Computed values

With optB88-vdW//rev-vdW-DF2, we obtain for splitting of chemisorbed MoOCl2 into adsorbed MoOCl and a chlorine adatom on Si-terminated Mo3Si(110) (remark: the same calculation in rev-vdW-DF2 missed its lab check; the saddle is mainly another motion than the bond's breaking) a barrier height from the adsorbed reactant to the transition state of 0.14 eV. With r2SCAN+rVV10//rev-vdW-DF2, we obtain for the reaction Ti(N(CH3)2)(Cp)* → Ti(N(CH3)2)* + (Cp)* on Si-terminated C49-TiSi2(021) (axes a < c < b) (remark: the same calculation in rev-vdW-DF2 missed its lab check) a barrier height from the adsorbed reactant to the transition state of 1.64 eV. Calculations on the reaction RuCp2* → Ru(Cp)* + (Cp)* on Ru(0001) precovered with 1.9 (Cp) per nm² (periodic surface cell of 1.59 square nanometres) with RPBE//rev-vdW-DF2 (remark: DFT didn't follow the whole path; the reactant is unbound in this method, so this means little) yield a barrier height from the adsorbed reactant to the transition state of 2.35 eV. Calculations on *SiF3N(CH3)2 → *N(CH3)2 + *SiF3 on the Si-terminated (10-12) facet of TaSi2 with r2SCAN+rVV10//rev-vdW-DF2 (remark: the same calculation in rev-vdW-DF2 missed its lab check) yield a barrier height from the adsorbed reactant to the transition state of 0.33 eV and a saddle-point energy with respect to the gaseous reactant of -0.31 eV. Calculations on the Ti(NH3)F* fragmentation step giving TiF* + NH3* on a TiN(100) slab with an N/Ti mixed termination with RPBE//rev-vdW-DF2 yield a barrier height from the adsorbed reactant to the transition state of 0.40 eV. Calculations on the reaction CH3OH* → CH3* + OH* on Ru/Si-terminated CsCl-type RuSi(110) with r2SCAN+rVV10//rev-vdW-DF2 (remark: the same calculation in rev-vdW-DF2 missed its lab check) yield a barrier height from the adsorbed reactant to the transition state of 1.52 eV and a saddle-point energy with respect to the gaseous reactant of 0.81 eV. Calculations on the loss of one Br ligand from Al(N(CH3)2)Br2* to form Al(N(CH3)2)Br* and Br* on Al3Ta(110) with Al termination with r2SCAN+rVV10//rev-vdW-DF2 (remark: the same calculation in rev-vdW-DF2 missed its lab check) yield a barrier height from the adsorbed reactant to the transition state of 0.56 eV and a saddle-point energy with respect to the gaseous reactant of -2.42 eV. With RPBE//rev-vdW-DF2, we obtain for SiHN(CH3)2(ads) → SiN(CH3)2(ads) + H(ads) on the Mo(111) surface a barrier height from the adsorbed reactant to the transition state of 0.18 eV. Calculations on the elementary step *Al(acac)(CH3) → *Al(CH3) + *acac on Al3Sc(111) (Al/Sc-terminated) (acac: acetylacetonate) with r2SCAN+rVV10//rev-vdW-DF2 (remark: the same calculation in rev-vdW-DF2 missed its lab check; DFT didn't follow the whole path) yield a barrier height from the adsorbed reactant to the transition state of 0.49 eV. With r2SCAN+rVV10//rev-vdW-DF2, we obtain for CCHCO(ads) → CHC(ads) + CO(ads) on Rh(211) (remark: the same calculation in rev-vdW-DF2 missed its lab check; the slab's lower magnetic state isn't used) a barrier height from the adsorbed reactant to the transition state of 0.41 eV. Calculations on HCOOH(ads) → CHOH(ads) + O(ads) on the Ir(211) surface with r2SCAN+rVV10//rev-vdW-DF2 (remark: the same calculation in rev-vdW-DF2 missed its lab check) yield a barrier height from the adsorbed reactant to the transition state of 0.68 eV and a saddle-point energy with respect to the gaseous reactant of -0.67 eV. With optB88-vdW//rev-vdW-DF2, we obtain for *Al(C2H5)2Cl → *Al(C2H5)Cl + *C2H5 on the Al-terminated (100) facet of RuAl (remark: the same calculation in rev-vdW-DF2 missed its lab check; the saddle has no imaginary mode on a rigid slab) a barrier height from the adsorbed reactant to the transition state of 0.68 eV and a saddle-point energy with respect to the gaseous reactant of -1.31 eV. With optB88-vdW//rev-vdW-DF2, we obtain for the reaction AlFI(a) → AlF(a) + I(a) on Al-terminated γ-TiAl(110) (remark: the same calculation in rev-vdW-DF2 missed its lab check) a barrier height from the adsorbed reactant to the transition state of 0.30 eV. With optB88-vdW//rev-vdW-DF2, we obtain for the reaction Al(dmap)Cl* → Al(dmap)* + Cl* on Al/Ni-terminated NiAl(110) (dmap: 1-dimethylamino-2-propoxide) (remark: the same calculation in rev-vdW-DF2 missed its lab check; the top lies below the separated reactants or products) a barrier height from the adsorbed reactant to the transition state of 0.66 eV. With rev-vdW-DF2, we obtain for H loss from adsorbed C2H4 to give CH2CH* and H* on β-Mo2N(001) with Mo/N termination (remark: this method missed its lab check) a barrier height from the adsorbed reactant to the transition state of 0.57 eV and a saddle-point energy with respect to the gaseous reactant of -0.96 eV. With r2SCAN+rVV10//rev-vdW-DF2, we obtain for the reaction HCN* → CH* + N* on Ni/Si-terminated NiSi(111) (remark: the same calculation in rev-vdW-DF2 missed its lab check) a barrier height from the adsorbed reactant to the transition state of 1.44 eV and a saddle-point energy with respect to the gaseous reactant of -0.97 eV.